| Compound | Space group | Case | Functional | Work function [eV] |
|---|---|---|---|---|
| (010)-oriented Sb5SeY6 surface | C2/m, monoclinic | 12.8 Å thick layer | PBEsol | 3.98 |